Cu4FeRu [Pmmm, no. 47] | SevenNet-0 (machine-learned potential) | wavenumber of the lowest-lying optical phonon at the Brillouin zone centre (negative if imaginary) 12.18 cm⁻¹
Pb2SbTaO6 [R-3], at 6 GPa | GGA-PBEsol | wavenumber of the lowest-lying optical phonon at the Brillouin zone centre (negative if imaginary) -69.89 cm⁻¹
Ca2Ir2Pb [Immm] | PET-OMAD-S (machine-learned potential) | wavenumber of the lowest-lying optical phonon at the Brillouin zone centre (negative if imaginary) 59.07 cm⁻¹
hexagonal close-packed titanium | PET-OMat-S (machine-learned potential) | wavenumber of the lowest-lying optical phonon at the Brillouin zone centre (negative if imaginary) 154.5 cm⁻¹